Computed values

the reaction Ru(CH2CHCHCH2)(PhEt)(g) + 12 O2(g) → Ru(s) + 12 CO2(g) + 8 H2(g), PhEt: ethylbenzene by r2SCAN+rVV10//rev-vdW-DF2 (remark: this method missed its lab check, putting depositions too far uphill) → electronic reaction energy -46.33 eV, reaction free energy with each gas at 1 bar (200 °C) -51.16 eV, reaction free energy with each gas at 1 bar (300 °C) -51.93 eV, reaction free energy with each gas at 1 bar (400 °C) -52.74 eV
the reaction Rh(CH2CHCHCH2)Cp(g) + 47/4 O2(g) → Rh(s) + 9 CO2(g) + 11/2 H2O(g) by optB88-vdW//rev-vdW-DF2 (remark: this method missed its lab check, putting depositions too far uphill) → electronic reaction energy -50.10 eV, reaction free energy with each gas at 1 bar (200 °C) -50.65 eV, reaction free energy with each gas at 1 bar (300 °C) -50.85 eV, reaction free energy with each gas at 1 bar (400 °C) -51.04 eV
reaction MoO2Cl2(g) + CH3OH(g) → Mo(s) + HCHO(g) + O2(g) + 2 HCl(g) by r2SCAN+rVV10//rev-vdW-DF2 (remark: this method missed its lab check, putting depositions too far uphill) → electronic reaction energy 6.62 eV, reaction free energy with each gas at 1 bar (200 °C) 5.11 eV, reaction free energy with each gas at 1 bar (300 °C) 4.85 eV, reaction free energy with each gas at 1 bar (400 °C) 4.59 eV